r2SCAN+U gives Fe₆O₇F₅ (C2) a maximum phonon wavenumber of 740 cm⁻¹, a highest LO phonon frequency at Γ of 738 cm⁻¹, a DOS-weighted average phonon frequency ω_av of 340 cm⁻¹, a θ_D (from mean phonon frequency) of 652 K, a width of the largest phonon bandgap of 0 cm⁻¹ and a zero-point vibrational energy of 63.2 meV/atom. r2SCAN+rVV10 gives CaSr₂Se₃ (Immm) a maximum phonon wavenumber of 236 cm⁻¹, a highest LO phonon frequency at Γ of 236 cm⁻¹, a DOS-weighted average phonon frequency ω_av of 130 cm⁻¹, a θ_D (from mean phonon frequency) of 250 K, a width of the largest phonon bandgap of 0 cm⁻¹ and a zero-point vibrational energy of 24.2 meV/atom. r2SCAN gives ZnGeN₂ (P2₁/c) a maximum phonon wavenumber of 817 cm⁻¹, a highest LO phonon frequency at Γ of 817 cm⁻¹, a DOS-weighted average phonon frequency ω_av of 408 cm⁻¹, a θ_D (from mean phonon frequency) of 782 K, a width of the largest phonon bandgap of 45 cm⁻¹ and a zero-point vibrational energy of 75.8 meV/atom. r2SCAN predicts that Cu2MnSiS4 (I-42m) has a maximum phonon wavenumber of 526 cm⁻¹, a highest LO phonon frequency at Γ of 524 cm⁻¹, a DOS-weighted average phonon frequency ω_av of 235 cm⁻¹, a θ_D (from mean phonon frequency) of 452 K, a width of the largest phonon bandgap of 98 cm⁻¹ and a zero-point vibrational energy of 43.8 meV/atom. r2SCAN gives Ag2Sc2ZrS6 (P-31m) a maximum phonon wavenumber of 376 cm⁻¹, a highest LO phonon frequency at Γ of 372 cm⁻¹, a DOS-weighted average phonon frequency ω_av of 192 cm⁻¹, a θ_D (from mean phonon frequency) of 368 K, a width of the largest phonon bandgap of 10 cm⁻¹ and a zero-point vibrational energy of 35.6 meV/atom. r2SCAN+rVV10 gives RuAu₂F₈ (P-1) (remark: has imaginary modes; may be too low, without LO-TO splitting) a maximum phonon wavenumber of 678 cm⁻¹. r2SCAN+rVV10 predicts that CrGa₂S₄ (P-1) (remark: may be too low, without LO-TO splitting) has a maximum phonon wavenumber of 415 cm⁻¹. r2SCAN predicts that RbCdPO4 (P21/m) has a maximum phonon wavenumber of 1095 cm⁻¹, a highest LO phonon frequency at Γ of 1095 cm⁻¹, a DOS-weighted average phonon frequency ω_av of 386 cm⁻¹, a θ_D (from mean phonon frequency) of 741 K, a width of the largest phonon bandgap of 290 cm⁻¹ and a zero-point vibrational energy of 71.9 meV/atom. r2SCAN gives IrBa₄O₆ (R-3c) a maximum phonon wavenumber of 539 cm⁻¹, a DOS-weighted average phonon frequency ω_av of 240 cm⁻¹, a θ_D (from mean phonon frequency) of 461 K, a width of the largest phonon bandgap of 16 cm⁻¹, a zero-point vibrational energy of 44.7 meV/atom and an isochoric specific heat capacity (298 K) of 0.285 J/(g K). r2SCAN+rVV10 predicts that CsRbZnBr4 (P21/m) has a maximum phonon wavenumber of 244 cm⁻¹, a highest LO phonon frequency at Γ of 244 cm⁻¹, a DOS-weighted average phonon frequency ω_av of 91 cm⁻¹, a θ_D (from mean phonon frequency) of 174 K, a width of the largest phonon bandgap of 58 cm⁻¹ and a zero-point vibrational energy of 16.9 meV/atom. r2SCAN+U predicts that NiMgP₂O₇ (P-1) has a maximum phonon wavenumber of 1251 cm⁻¹, a highest LO phonon frequency at Γ of 1251 cm⁻¹, a DOS-weighted average phonon frequency ω_av of 507 cm⁻¹, a θ_D (from mean phonon frequency) of 972 K, a width of the largest phonon bandgap of 202 cm⁻¹ and a zero-point vibrational energy of 94.2 meV/atom. r2SCAN predicts that ordered Mg₀.₅Cd₀.₅O (Cm) has a maximum phonon wavenumber of 630 cm⁻¹, a highest LO phonon frequency at Γ of 630 cm⁻¹, a DOS-weighted average phonon frequency ω_av of 329 cm⁻¹, a θ_D (from mean phonon frequency) of 631 K, a width of the largest phonon bandgap of 0 cm⁻¹ and a zero-point vibrational energy of 61.2 meV/atom.